DFT results

* antipolar orthorhombic ZrO2 (Pbca) with 12.5 cat.% Y, 6.25 cat.% Si and charge-compensating oxygen vacancies (3.12% of O sites), fully relaxed Zr26Y4Si2O62 supercell, one special quasi-random structure: r2SCAN+rVV10 mean Bader charge of Y 2.26 e, mean Bader charge of Zr 2.68 e, mean Bader charge of Si 3.30 e, mean Bader charge of O -1.38 e
* antipolar Pbca phase of ZrO2 with Y substituted on 6.25% of the cation sites and 1.56% of the O sites vacant for charge compensation, epitaxially strained to the (111) plane of the polar phase at 0% biaxial strain, in its own lowest-energy orientation, single Zr30Y2O63 SQS: r2SCAN+rVV10 mean Bader charge of Y 2.24 e, mean Bader charge of Zr 2.69 e, mean Bader charge of O -1.35 e
* antipolar Pbca phase of Hf0.5Zr0.5O2 with Y substituted on 6.25% of the cation sites and 1.56% of the O sites vacant for charge compensation, epitaxially strained to the (111) plane of the polar phase at +1% biaxial strain, in its own lowest-energy orientation, single Hf15Zr15Y2O63 SQS: r2SCAN+rVV10 mean Bader charge of Y 2.24 e, mean Bader charge of Hf 2.73 e, mean Bader charge of Zr 2.69 e, mean Bader charge of O -1.36 e
* HfO2:Y,Nb (6.25 and 6.25 cat%, respectively) in the monoclinic P21/c phase, epitaxially strained to the (001) plane of the polar phase at +2% biaxial strain, in its own lowest-energy orientation, single Hf28Y2Nb2O64 SQS: r2SCAN+rVV10 mean Bader charge of Y 2.24 e, mean Bader charge of Hf 2.72 e, mean Bader charge of Nb 2.88 e, mean Bader charge of O -1.35 e
* HfO2, tetragonal, S.G. P42/nmc, cation sites 6.25% Y and 6.25% Ta, epitaxially strained to the (001) plane of the polar phase at -2% biaxial strain, in its own lowest-energy orientation, single Hf28Y2Ta2O64 SQS: r2SCAN+rVV10 (remark: the tetragonal cell is distorted, and is tetragonal only on average) mean Bader charge of Y 2.26 e, mean Bader charge of Hf 2.73 e, mean Bader charge of Ta 3.00 e, mean Bader charge of O -1.36 e
* monoclinic (P21/c) ZrO2 with Y on 6.25% and Gd on 6.25% of cation sites and compensating vacancies on 3.12% of O sites, fully relaxed Zr28Y2Gd2O62 supercell, one special quasi-random structure: r2SCAN+rVV10 mean Bader charge of Y 2.24 e, mean Bader charge of Zr 2.67 e, mean Bader charge of Gd 2.20 e, mean Bader charge of O -1.35 e
* Y,Gd-codoped polar orthorhombic (Pca2_1) HfO2 with Y on 3.12% and Gd on 3.12% of the cation sites and compensating vacancies on 1.56% of the O sites, fully relaxed Hf30YGdO63 supercell, one special quasi-random structure: r2SCAN+rVV10 mean Bader charge of Y 2.25 e, mean Bader charge of Hf 2.73 e, mean Bader charge of Gd 2.18 e, mean Bader charge of O -1.37 e
* Y-doped tetragonal (P42/nmc) ZrO2 with Y on 6.25% of cation sites and compensating vacancies on 1.56% of O sites, fully relaxed Zr30Y2O63 supercell, one special quasi-random structure: r2SCAN+rVV10 mean Bader charge of Y 2.26 e, mean Bader charge of Zr 2.70 e, mean Bader charge of O -1.36 e
* monoclinic (P21/c) Hf0.5Zr0.5O2 with Y on 6.25% and Gd on 6.25% of cation sites and compensating vacancies on 3.12% of O sites, fully relaxed Hf14Zr14Y2Gd2O62 supercell, one special quasi-random structure: r2SCAN+rVV10 mean Bader charge of Y 2.24 e, mean Bader charge of Hf 2.71 e, mean Bader charge of Zr 2.67 e, mean Bader charge of Gd 2.20 e, mean Bader charge of O -1.36 e
* (Y, F)-codoped Pbcn HfO2 with 3.12% of the cations replaced by Y and 1.56% of the anions by F, fully relaxed Hf31YO63F supercell, one special quasi-random structure: r2SCAN+rVV10 mean Bader charge of Y 2.28 e, mean Bader charge of Hf 2.74 e, mean Bader charge of O -1.37 e, mean Bader charge of F -0.82 e
* tetragonal (P42/nmc) HfO2 with Y on 6.25% of the cation sites and F on 3.12% of the anion sites, stress-free, one quasi-random Hf30Y2O62F2 cell: r2SCAN+rVV10 (remark: the tetragonal cell is distorted, and is tetragonal only on average) mean Bader charge of Y 2.27 e, mean Bader charge of Hf 2.74 e, mean Bader charge of O -1.37 e, mean Bader charge of F -0.81 e
* polar Pca2₁ HfO2 containing Y on 12.5% of cation sites together with compensating O-site vacancies on 3.12% of O sites, (001) growth plane, 0% biaxial strain, disorder represented by a single quasi-random Hf28Y4O62 supercell: r2SCAN+rVV10 mean Bader charge of Y 2.25 e, mean Bader charge of Hf 2.72 e, mean Bader charge of O -1.37 e
* 12.5 cat% Y-doped polar orthorhombic ZrO2 (Pca21) with charge-compensating vacancies on 3.12% of the oxygen sites and dopants sequentially filling neighboring cation layers perpendicular to the c axis, variable-cell relaxation to zero stress, Zr28Y4O62 supercell: r2SCAN+rVV10 (remark: the polar phase is strongly distorted) mean Bader charge of Y 2.25 e, mean Bader charge of Zr 2.69 e, mean Bader charge of O -1.36 e
* polar orthorhombic (Pca21) Hf0.5Zr0.5O2 with Y on 6.25% of the cation sites and Ta on 6.25% of the cation sites, fully relaxed Hf14Zr14Y2Ta2O64 supercell, one special quasi-random structure: r2SCAN+rVV10 mean Bader charge of Y 2.25 e, mean Bader charge of Hf 2.73 e, mean Bader charge of Zr 2.69 e, mean Bader charge of Ta 3.04 e, mean Bader charge of O -1.35 e
* ZrO2, tetragonal, S.G. P42/nmc, cation sites 6.25% Y and 6.25% Ta, epitaxially strained to the (001) plane of the polar phase at 0% biaxial strain, in its own lowest-energy orientation, single Zr28Y2Ta2O64 SQS: r2SCAN+rVV10 mean Bader charge of Y 2.26 e, mean Bader charge of Zr 2.70 e, mean Bader charge of Ta 3.01 e, mean Bader charge of O -1.34 e
* antipolar orthorhombic (Pbca) HfO2 with Y on 12.5% of the cation sites and Nb on 12.5% of the cation sites, stress-free, one quasi-random Hf24Y4Nb4O64 cell: r2SCAN+rVV10 mean Bader charge of Y 2.24 e, mean Bader charge of Hf 2.73 e, mean Bader charge of Nb 2.88 e, mean Bader charge of O -1.34 e
* HfO2, tetragonal, S.G. P42/nmc, cation sites 3.12% Y and 3.12% Nb, fully relaxed Hf30YNbO64 supercell, one special quasi-random structure: r2SCAN+rVV10 mean Bader charge of Y 2.26 e, mean Bader charge of Hf 2.74 e, mean Bader charge of Nb 2.84 e, mean Bader charge of O -1.36 e
* Y-doped tetragonal (P42/nmc) Hf0.5Zr0.5O2 with Y on 12.5% of cation sites and compensating vacancies on 3.12% of O sites, epitaxially strained to the (001) plane of the polar phase at -2% biaxial strain, in its own lowest-energy orientation, single Hf14Zr14Y4O62 SQS: r2SCAN+rVV10 mean Bader charge of Y 2.26 e, mean Bader charge of Hf 2.73 e, mean Bader charge of Zr 2.69 e, mean Bader charge of O -1.37 e
* polar Pca2₁ HfO2 containing Y on 6.25% of cation sites together with compensating O-site vacancies on 1.56% of O sites, (111) growth plane, +3% biaxial strain, disorder represented by a single quasi-random Hf30Y2O63 supercell: r2SCAN+rVV10 mean Bader charge of Y 2.25 e, mean Bader charge of Hf 2.73 e, mean Bader charge of O -1.37 e
* monoclinic (P21/c) HfO2 with Y on 6.25% and Gd on 6.25% of cation sites and compensating vacancies on 3.12% of O sites, fully relaxed Hf28Y2Gd2O62 supercell, one special quasi-random structure: r2SCAN+rVV10 mean Bader charge of Y 2.24 e, mean Bader charge of Hf 2.71 e, mean Bader charge of Gd 2.20 e, mean Bader charge of O -1.37 e
* polar orthorhombic (Pca21) ZrO2 with Y on 6.25% of the cation sites and Nb on 6.25% of the cation sites, fully relaxed Zr28Y2Nb2O64 supercell, one special quasi-random structure: r2SCAN+rVV10 mean Bader charge of Y 2.25 e, mean Bader charge of Zr 2.69 e, mean Bader charge of Nb 2.88 e, mean Bader charge of O -1.34 e
* HfO2, tetragonal, S.G. P42/nmc, cation sites 9.38% Y and 9.38% P, fully relaxed Hf26Y3P3O64 supercell, one special quasi-random structure: r2SCAN+rVV10 (remark: the tetragonal cell is distorted, and is tetragonal only on average) mean Bader charge of Y 2.26 e, mean Bader charge of Hf 2.73 e, mean Bader charge of P 3.87 e, mean Bader charge of O -1.40 e
* monoclinic (P21/c) ZrO2 with Y on 6.25% of the cation sites, Ce on 3.12% of the cation sites and compensating vacancies on 1.56% of the O sites, stress-free, one quasi-random Zr29Y2CeO63 cell: r2SCAN+rVV10 mean Bader charge of Y 2.24 e, mean Bader charge of Zr 2.68 e, mean Bader charge of Ce 2.38 e, mean Bader charge of O -1.34 e
* Y,Gd-codoped polar orthorhombic (Pca2_1) Hf0.5Zr0.5O2 with Y on 3.12% and Gd on 3.12% of the cation sites and compensating vacancies on 1.56% of the O sites, fully relaxed Hf15Zr15YGdO63 supercell, one special quasi-random structure: r2SCAN+rVV10 mean Bader charge of Y 2.25 e, mean Bader charge of Hf 2.73 e, mean Bader charge of Zr 2.69 e, mean Bader charge of Gd 2.18 e, mean Bader charge of O -1.36 e